Simulation summary

Al2 Ga3 N4 P1 [No. 160] was studied in PET-OMAD-S (machine-learned potential), where its elastic constant C44 equals 73.70 GPa, its Poisson's ratio (Hill average) equals 0.284, its Vickers hardness (empirical estimate) equals 11.69 GPa, its longitudinal speed of sound in a polycrystal equals 7.403 km/s, its transverse speed of sound in a polycrystal equals 4.066 km/s and its elastic Debye temperature equals 582.8 K.
intermetallic TaTiMo3 [No. 107] was studied in EAM (force field), where its elastic constant C44 equals 101.4 GPa, its Poisson's ratio (Hill average) equals 0.307, its longitudinal speed of sound in a polycrystal equals 5.633 km/s, its transverse speed of sound in a polycrystal equals 2.972 km/s and its elastic Debye temperature equals 389.9 K.
Within LDA, the lead silver selenide PbAg2Se2 [No. 164] is found to have an elastic constant C44 of 25.60 GPa, a Poisson's ratio (Hill average) of 0.376, a longitudinal speed of sound in a polycrystal of 3.404 km/s, a transverse speed of sound in a polycrystal of 1.516 km/s and an elastic Debye temperature of 178.4 K.
Ca2PdCu [Fm-3m] was studied in HSE06, where its elastic constant C44 equals 22.36 GPa, its Poisson's ratio (Hill average) equals 0.281, its longitudinal speed of sound in a polycrystal equals 4.046 km/s, its transverse speed of sound in a polycrystal equals 2.232 km/s and its elastic Debye temperature equals 260.9 K.
Within PET-MAD-S 1.6 (machine-learned potential), As4 Ga4 In1 N1 [No. 160] is found to have an elastic constant C44 of 35.43 GPa, a Poisson's ratio (Hill average) of 0.257, a Vickers hardness (empirical estimate) of 6.310 GPa, a longitudinal speed of sound in a polycrystal of 4.802 km/s, a transverse speed of sound in a polycrystal of 2.748 km/s and an elastic Debye temperature of 328.3 K.
Within PET-OMat-S (machine-learned potential), the terbium niobium silicide TbNbSi [No. 129] is found to have an elastic constant C44 of 52.36 GPa and a Poisson's ratio (Hill average) of 0.373.
N1 O5 V1 [No. 129] was studied in PET-OMat-S+D3(BJ) (machine-learned potential), where its elastic constant C44 equals 16.04 GPa and its Poisson's ratio (Hill average) equals 0.292.
Sr4Rh4PbSi3 [I4mm] was studied in PET-MAD-S 1.6 (machine-learned potential) (remark: doubtful: it relaxed to a cell whose proportions differ from the given one's by over 8%), where its elastic constant C44 equals 32.38 GPa, its Poisson's ratio (Hill average) equals 0.208, its longitudinal speed of sound in a polycrystal equals 3.823 km/s, its transverse speed of sound in a polycrystal equals 2.322 km/s and its elastic Debye temperature equals 265.1 K.
intermetallic Mg3Pt2Au [No. 123] was studied in PET-OMAD-S (machine-learned potential), where its elastic constant C44 equals 70.77 GPa, its Poisson's ratio (Hill average) equals 0.312, its longitudinal speed of sound in a polycrystal equals 3.902 km/s, its transverse speed of sound in a polycrystal equals 2.038 km/s and its elastic Debye temperature equals 269.8 K.
Within MACE-MPA-0 (machine-learned potential), RhPd2Sn [P4/mmm] is found to have an elastic constant C44 of 78.19 GPa, a Poisson's ratio (Hill average) of 0.321, a longitudinal speed of sound in a polycrystal of 4.601 km/s, a transverse speed of sound in a polycrystal of 2.364 km/s and an elastic Debye temperature of 311.2 K.
Within PET-MAD-S 1.6 (machine-learned potential), the scandium arsenide Sc2As [No. 129] is found to have an elastic constant C44 of 50.61 GPa, a Poisson's ratio (Hill average) of 0.227, a longitudinal speed of sound in a polycrystal of 5.634 km/s, a transverse speed of sound in a polycrystal of 3.349 km/s and an elastic Debye temperature of 406.9 K.
Within PET-OMAD-S (machine-learned potential), ordered Ga0.5Al0.5BN2 [No. 160] is found to have an elastic constant C44 of 111.0 GPa, a Poisson's ratio (Hill average) of 0.268, a Vickers hardness (empirical estimate) of 20.71 GPa, a longitudinal speed of sound in a polycrystal of 9.986 km/s, a transverse speed of sound in a polycrystal of 5.625 km/s and an elastic Debye temperature of 918.4 K.
Within PET-OMat-S (machine-learned potential), intermetallic SrNi2In2 [No. 139] is found to have an elastic constant C44 of 30.06 GPa, a Poisson's ratio (Hill average) of 0.328, a longitudinal speed of sound in a polycrystal of 3.861 km/s, a transverse speed of sound in a polycrystal of 1.954 km/s and an elastic Debye temperature of 235.5 K.
intermetallic Ti3WCu2 [No. 123] was studied in PET-MAD-S 1.6 (machine-learned potential), where its elastic constant C44 equals 62.07 GPa, its Poisson's ratio (Hill average) equals 0.375, its longitudinal speed of sound in a polycrystal equals 4.664 km/s, its transverse speed of sound in a polycrystal equals 2.087 km/s and its elastic Debye temperature equals 285.2 K.
Within PET-OMAD-S (machine-learned potential), intermetallic Ag2Pt5Cu [No. 139] is found to have an elastic constant C44 of 81.53 GPa, a Poisson's ratio (Hill average) of 0.357, a longitudinal speed of sound in a polycrystal of 4.112 km/s, a transverse speed of sound in a polycrystal of 1.938 km/s and an elastic Debye temperature of 263.9 K.
Within SevenNet-0 (machine-learned potential), the zinc bismuth titanium oxide ZnBi2TiO6 [No. 146] is found to have an elastic constant C44 of 23.49 GPa, a Poisson's ratio (Hill average) of 0.360, a longitudinal speed of sound in a polycrystal of 3.754 km/s, a transverse speed of sound in a polycrystal of 1.754 km/s and an elastic Debye temperature of 248.6 K.
As6 B7 N1 [No. 146] was studied in PET-OMat-S (machine-learned potential), where its elastic constant C44 equals 123.3 GPa, its Poisson's ratio (Hill average) equals 0.154, its longitudinal speed of sound in a polycrystal equals 7.975 km/s, its transverse speed of sound in a polycrystal equals 5.099 km/s and its elastic Debye temperature equals 717.3 K.
TaNbGe [I4mm] was studied in PET-OMat-S (machine-learned potential), where its elastic constant C44 equals 75.46 GPa, its Poisson's ratio (Hill average) equals 0.296, its longitudinal speed of sound in a polycrystal equals 5.053 km/s, its transverse speed of sound in a polycrystal equals 2.722 km/s and its elastic Debye temperature equals 349.4 K.
the zirconium palladium silicide ZrPdSi2 [No. 166] was studied in PET-OMat-S (machine-learned potential), where its elastic constant C44 equals 66.16 GPa, its Poisson's ratio (Hill average) equals 0.327, its longitudinal speed of sound in a polycrystal equals 5.721 km/s, its transverse speed of sound in a polycrystal equals 2.901 km/s and its elastic Debye temperature equals 379.9 K.
intermetallic Ag5Sn [No. 155] was studied in MACE-MPA-0 (machine-learned potential), where its elastic constant C44 equals 18.46 GPa, its highest zone-centre vibration of the computed cell equals 133.2 cm⁻¹, its Poisson's ratio (Hill average) equals 0.366, its longitudinal speed of sound in a polycrystal equals 3.057 km/s, its transverse speed of sound in a polycrystal equals 1.407 km/s and its elastic Debye temperature equals 177.0 K.
intermetallic WRh3 [No. 221] was studied in PBEsol, where its elastic constant C44 equals 208.5 GPa, its Drude plasma energy (mean over directions) equals 5.322 eV, its resistivity times mean free path, ρλ (mean over directions) equals 8.663 10⁻¹⁶ Ω m², its Poisson's ratio (Hill average) equals 0.267, its longitudinal speed of sound in a polycrystal equals 6.141 km/s and its transverse speed of sound in a polycrystal equals 3.464 km/s.
B4 Ga1 P4 Sb1 [No. 82] was studied in PET-OMat-S (machine-learned potential), where its elastic constant C44 equals 116.3 GPa, its Poisson's ratio (Hill average) equals 0.181, its Vickers hardness (empirical estimate) equals 14.96 GPa, its longitudinal speed of sound in a polycrystal equals 7.856 km/s, its transverse speed of sound in a polycrystal equals 4.904 km/s and its elastic Debye temperature equals 660.3 K.
Within PET-OMAD-S (machine-learned potential), intermetallic LaMg2Ag4 [No. 139] is found to have an elastic constant C44 of 14.49 GPa, a Poisson's ratio (Hill average) of 0.350, a longitudinal speed of sound in a polycrystal of 3.563 km/s, a transverse speed of sound in a polycrystal of 1.710 km/s and an elastic Debye temperature of 209.7 K.
the scandium aluminum oxide Sc2AlO [No. 194] was studied in MACE-MPA-0 (machine-learned potential), where its elastic constant C44 equals 82.14 GPa, its Poisson's ratio (Hill average) equals 0.242, its longitudinal speed of sound in a polycrystal equals 7.573 km/s, its transverse speed of sound in a polycrystal equals 4.418 km/s and its elastic Debye temperature equals 582.2 K.
intermetallic LaFeGa5 [No. 123] was studied in MACE-MPA-0 (machine-learned potential) (remark: not the ground state), where its elastic constant C44 equals 50.68 GPa, its Poisson's ratio (Hill average) equals 0.211, its longitudinal speed of sound in a polycrystal equals 4.549 km/s, its transverse speed of sound in a polycrystal equals 2.752 km/s and its elastic Debye temperature equals 339.1 K.
Within PET-OMAD-S (machine-learned potential), GeSiC2 [R3m] is found to have an elastic constant C44 of 139.2 GPa, a Poisson's ratio (Hill average) of 0.183, a Vickers hardness (empirical estimate) of 23.74 GPa, a longitudinal speed of sound in a polycrystal of 9.319 km/s, a transverse speed of sound in a polycrystal of 5.806 km/s and an elastic Debye temperature of 853.8 K.
Within HSE06, the iridium rhodium zinc silicide IrRhZnSi [No. 216] is found to have an elastic constant C44 of 71.71 GPa, a Poisson's ratio (Hill average) of 0.384, a longitudinal speed of sound in a polycrystal of 5.193 km/s, a transverse speed of sound in a polycrystal of 2.252 km/s and an elastic Debye temperature of 322.9 K.
Within HSE06, TaFeRh2 [P4/mmm] (remark: doubtful) is found to have an elastic constant C44 of 134.3 GPa, a Poisson's ratio (Hill average) of 0.300, a longitudinal speed of sound in a polycrystal of 5.457 km/s, a transverse speed of sound in a polycrystal of 2.916 km/s and an elastic Debye temperature of 399.3 K.
Within PET-OMat-S (machine-learned potential), the hafnium nickel silicide HfNiSi4 [No. 166] is found to have an elastic constant C44 of 75.97 GPa, a Poisson's ratio (Hill average) of 0.291, a longitudinal speed of sound in a polycrystal of 5.947 km/s, a transverse speed of sound in a polycrystal of 3.230 km/s and an elastic Debye temperature of 428.7 K.
CaTa2O6 [P4/mmm] was studied in MACE-MPA-0 (machine-learned potential), where its elastic constant C44 equals 52.14 GPa, its Poisson's ratio (Hill average) equals 0.308, its longitudinal speed of sound in a polycrystal equals 6.823 km/s, its transverse speed of sound in a polycrystal equals 3.596 km/s and its elastic Debye temperature equals 499.2 K.
Al1 As5 B2 Ga2 [No. 160] was studied in PET-OMat-S (machine-learned potential), where its elastic constant C44 equals 42.95 GPa, its Poisson's ratio (Hill average) equals 0.245, its Vickers hardness (empirical estimate) equals 7.214 GPa, its longitudinal speed of sound in a polycrystal equals 5.456 km/s, its transverse speed of sound in a polycrystal equals 3.169 km/s and its elastic Debye temperature equals 388.0 K.
Within MACE-MPA-0 (machine-learned potential), Ag1 Ge1 O4 Sc1 [No. 82] is found to have an elastic constant C44 of 17.59 GPa, a Poisson's ratio (Hill average) of 0.349, a longitudinal speed of sound in a polycrystal of 4.251 km/s, a transverse speed of sound in a polycrystal of 2.050 km/s and an elastic Debye temperature of 265.1 K.